Formula & Symmetry & Case & Method & Remark & Result & experiment \\
\hline
chromium vanadium silicide Cr3V2Si3 & Ibam, orthorhombic & - & PBE & - & lattice constant a 9.148 Å; lattice constant b 9.220 Å; lattice constant c 4.655 Å & - \\
HfWO5 & I4mm & at 4.5 GPa & PBE & - & change in volume -3.480 % & - \\
Mn3Ni3Sn2 intermetallic & Pm, monoclinic & - & MACE-MPA-0 (machine-learned potential) & - & bulk modulus 105 GPa & - \\
Ni3 O6 S1 & R3, rhombohedral & (0001) in-plane biaxial strain of -0.75% & HSE06 & not the ground state & largest spin moment on one atom 1.708 μB & - \\
Cu1 Fe1 Se1 Te1 & Pmm2, orthorhombic & (001) in-plane biaxial strain of +0.8% & rev-vdW-DF2 & - & longest distance from Se to its first shell of neighbours 2.427 Å; strain normal to the (001) plane -0.707 % & - \\
cadmoselite (CdSe) & - & - & PBE & - & elastic constant C13 31.15 GPa; elastic constant C33 74.64 GPa; elastic constant C44 12.65 GPa; Poisson's ratio (Hill average) 0.353; longitudinal speed of sound in a polycrystal 3.500 km/s; transverse speed of sound in a polycrystal 1.667 km/s & C13 39.3 GPa (single crystal, 298 K), C33 84.51 GPa (wurtzite, single crystal, 298 K, adiabatic), C44 13.4 GPa (hexagonal, single crystal, 298 K), Poisson's ratio 0.37, longitudinal speed of sound 3.57 km/s (single crystal, low temperature, resonant Brillouin scattering), transverse speed of sound 1.59 km/s \\
magnesium zinc oxide Mg2ZnO3 & P-3m1, trigonal & [0001] axis strained uniaxially by -1% & PET-OMAD-S (machine-learned potential) & - & energy relative to the unstrained cell 0.931 meV/atom; uniaxial stress, positive in tension -3.080 GPa & - \\
ZrTi3O8 & P2/m & -3% biaxial strain in the (010) plane & rigid-ion Morse (force field) & - & volume 10.6 Å³/atom & - \\
CoNiAl2 intermetallic & P4/mmm, tetragonal & at 6 GPa & PBE & - & density of states within about 0.2 eV of the Fermi level 0.525 states/eV per atom; mean Fermi velocity 3.946 10⁵ m/s & - \\
chromium aluminum boride Cr3AlB4 & Pmmm, orthorhombic & - & PBE & - & formation energy -0.44 eV/atom & - \\
titanium germanide TiGe & F-43m, cubic & - & PBE & - & computed smallest direct gap 0.229 eV & - \\
Na2TaNbO6 & Pmm2 & at 12 GPa & PBEsol & - & computed band gap 2.04 eV & - \\